{"compound": "rhombohedral intermetallic Ag₄Cu₃", "space_group": "No. 166", "system": "neutral Cu vacancy (V(Cu)) (next to 12 Cu), in the silver-rich limit, using a cell of 28 atoms", "method": "MACE-MPA-0 (machine-learned potential)", "E_form [eV]": 1.20}
{"compound": "Rb3VCO8", "space_group": "Cm", "system": "neutral O vacancy (site 5 of 6), 26-atom cell, from the pure elements", "method": "LAK", "remark": "doubtful: it includes the strain energy of another functional's geometry", "E_form [eV]": 0.08}
{"compound": "ZrTi2GeO8", "space_group": "C222", "system": "neutral Ti-on-Zr antisite, 72-atom cell, from the pure elements", "method": "SevenNet-0 (machine-learned potential)", "E_form [eV]": 0.61}
{"compound": "monoclinic In₃Ga₃SeTe₅", "space_group": "No. 8", "system": "neutral antisite Ga on the In sublattice (Ga(In)) (site 1 of 3), 36-atom cell, μ_i = μ_i(pure element)", "method": "r2SCAN+D3(BJ)-ATM", "E_form [eV]": 0.06}